Computed values

Q: What does r2SCAN ΔSCF give for a pair made of Be incorporated on the Ga sublattice and Se incorporated on the As sublattice in GaAs (charge 0, atom: Se with 1 Be at 2.39 Å and 3 Ga at 2.55 Å, part of the defect) (remark: such values missed their lab check, which had only other elements; one k-point can split like atoms by about 0.3 eV)?
A: The Se 3d core-level binding energy shift relative to substitutional Se on the As site in charge state +1 is -0.32 eV, the initial-state term of ΔE_B(Se 3d) (reference: Se on the As site, defect charge +1) is -0.37 eV and the core-hole screening contribution to the Se 3d binding-energy shift with respect to substitutional Se_As with charge +1 is 0.05 eV.